brownmillerite-type Al<sub>2</sub>Ca<sub>2</sub>O<sub>5</sub>
functional: Boltzmann equation in the hybrid HSE06
share of the lattice thermal conductivity that is tunnelling between modes at 300 K by the Boltzmann equation in HSE06: 17.22 %
ratio of the best direction's lattice thermal conductivity to the worst's at 300 K by the Boltzmann equation in HSE06: 1.34
lattice thermal conductivity in its worst direction at 300 K by the Boltzmann equation in HSE06: 4.48 W/(m K)
mean width of the phonons, as a share of their frequency, in HSE06 at 300 K: 3.7 %
mean lattice thermal conductivity in HSE06 at 300 K: 5.25 W/(m K)

ScGd<sub>3</sub>O<sub>6</sub> in No. 36
functional: Boltzmann equation in the hybrid HSE06
share of the lattice thermal conductivity that is tunnelling between modes at 300 K by the Boltzmann equation in HSE06: 12.74 %
mean width of the phonons, as a share of their frequency, in HSE06 at 300 K: 2.8 %